First-principles data

## Ru(0001) (clean surface), C atom (bonded to 2 C and 2 Co) of intact adsorbed dicobalt hexacarbonyl tert-butylacetylene, at a coverage of 0.63/nm²
r2SCAN+rVV10 results
remark: partly dissociated, with a bond stretched by over 18%
d_min(C–C): 1.43 Å
max. C-C bond distance: 1.54 Å
length of the shortest carbon–cobalt bond: 1.99 Å
largest bond length d(C–Co): 2.01 Å
vertical offset Δz from the highest non-H atom of the pre-adsorption surface: 2.8 Å

## amorphous SiO2 with 2.1 OSiMe3 and 2.1 OH per nm², etch step (*O)3Si(OH) + HF(g) + NH3(g) → (*O)2SiF(OH) + *OH + NH3(g) (HF breaking the Si-O back bond, with NH3 as the proton's relay), at the Si that starts bonded to O at 1.60, O at 1.61, O at 1.62 and O at 1.65 Å, whose 1.61 Å bond breaks, 1.45 nm² cell
HSE06-D3(BJ)//r2SCAN+rVV10 with a CCSD(T) cluster correction results
remark: r2SCAN+rVV10 missed its lab check on barriers; a lower path may exist; one patch of a glass that a learned potential made; one site of one small amorphous model
energy of the transition state with respect to the infinitely separated reactants: 0.36 eV
reverse barrier height (from an intermediate state): 0.20 eV

## the reaction Cu(hfac)(cod)* + H* → Cu(cod)* + Hhfac* on Al-terminated θ-CuAl2(001) precovered with 13.7 H per nm², 1.83 nm² cell, Hhfac: hexafluoroacetylacetone (enol), cod: 1,5-cyclooctadiene, hfac: hexafluoroacetylacetonate
r2SCAN+rVV10//rev-vdW-DF2 results
remark: the same calculation in rev-vdW-DF2 missed its lab check on clean surfaces' barriers; the surface itself rearranges; the layer rearranges into a higher form than its reference, and a lower one may exist; an adsorbed state may be short-lived; it may split as it lands; may include a further rebuilding of the surface; only an estimate, as no saddle converged
E_TS − E_IS, with the reactants adsorbed separately as the initial state: 2.32 eV

## GaP, B_i center, [defect] = 1×10²⁰ cm⁻³, q = +1, ignoring scattering from mobile carriers
PBEsol (partly with r2SCAN force constants) + T-matrix and Boltzmann transport results
remark: the same calculation in r2SCAN missed its lab check on dopants that give free carriers; the defect's scattering is probably a little low; from a small supercell, whose images affect the defect strongly
lattice thermal conductivity at 300 K with defect scattering from force-constant changes only (defect mass neglected): 25.6 W/(m K)

## the reaction CH3CH2OH* → CH3CHOH* + H* on Mo(110) precovered with 1.1 PhMe per nm², 1.75 nm² cell
RPBE//rev-vdW-DF2 results
remark: not checked against measurements
Δ_rE for separately adsorbed species: -0.21 eV

## hexagonal La2O3 (P-3m1), F on O's site next to Zr on La's site, charge +1, spin 1/2, on the O site with 6 La at a mean 2.73 Å, about C1 symmetry
HSE results
net unpaired spin on all fluorine atoms combined: 0.00 electrons
net unpaired spin on all lanthanum atoms combined: 0.26 electrons
net unpaired spin on all oxygen atoms combined: 0.42 electrons
net unpaired spin on all zirconium atoms combined: 0.32 electrons

## bare Rh(111), band of the C-H stretch of CH3 bonded to two Rh (the higher in wavenumber of 2 such; one mode per cell) at the reacting site before the step Me* + H* → CH4 (earlier: CH4 dissociates at a bond to H), 1.0 nm² cell
r2SCAN+rVV10 results
remark: not checked against measurements
infrared intensity per cell for polarization perpendicular to the surface: 1.2 km/mol

## the reaction SiH4* → SiH3* + H* on Co/Si-terminated CoSi(100) precovered with 2.6 acac per nm², 1.56 nm² cell, acac: acetylacetonate
rev-vdW-DF2 results
remark: not checked against measurements
Δ_rE for separately adsorbed species: 0.24 eV

## Ir(111) (clean), gain peak (mostly the antisymmetric deformation of CH3 bonded to N; the higher in wavenumber of 2 such) in the infrared difference spectrum (after less before, reacting groups only, field normal to the surface, 20 cm-1 line width) of the step Ti(NMe2)4 → Ti(NMe2)3* + NMe2*, in-plane cell area of 1.0 nm²
r2SCAN+rVV10 results
remark: such values missed their lab check in r2SCAN+rVV10; the product may have lower forms
harmonic normal-mode frequency: 1485 cm-1

## fluorinated (-111) facet of m-HfO2 (θ_F = 18.3 nm⁻²), surface F atom (bonded to Hf; 0.5 Å below the adsorbate-free surface's top heavy atom) beside intact adsorbed WF6, at a coverage of 0.76/nm²
PBEsol ΔSCF on r2SCAN+rVV10 geometries results
remark: its lab check passed, but had no case like this; the surface is metastable, as it has a lower form; a bond of the surface opens
F 1s BE (vs. E_vac of the adsorbate-free surface, one-point calibration to experiment): 691.10 eV

## In-Ga-Zn oxide (amorphous, 3:1:2 metal atomic ratio), Ga atom (bonded to 4 O; 2.25 Å from the defect) at interstitial H (charge -1; as a hydroxyl; nearest metals Ga at 2.3 Å, In at 2.6 Å, In at 2.8 Å, In at 2.8 Å and Ga at 3.0 Å)
r²SCAN results
remark: not checked against measurements; a learned potential made the glass; it may ionize in a larger cell; metals trap two of the electrons, and in HSE06 such forms are almost never as stable as charge +1; without the cell's charged background, about 0.2 eV higher per unit of positive charge; with the core hole its sign may differ
Ga 1s XPS binding energy shift (initial-state approximation) referenced to the mean of all Ga sites in the defect-free film: -0.02 eV
initial-state ΔBE(Ga 1s) vs. the same atom without the defect: -0.03 eV

## outward migration of atomic fluorine at the silicon-terminated (011) surface of PtSi, in the b < a < c setting, the most weakly bound of 4 F adatoms per cell (5.1 nm⁻²), from its most stable site up to 2.37 Å beneath the surface to its most stable site on the surface, the others remaining adsorbed
RPBE + harmonic transition-state theory on rescaled rev-vdW-DF2 geometries and vibrations results
remark: not checked against measurements; the saddle leads to a state with a displaced host atom
log₁₀(k/s⁻¹) at 200 °C: -0.3
log₁₀(k/s⁻¹) at 300 °C: 2.0
log₁₀(k/s⁻¹) at 400 °C: 3.6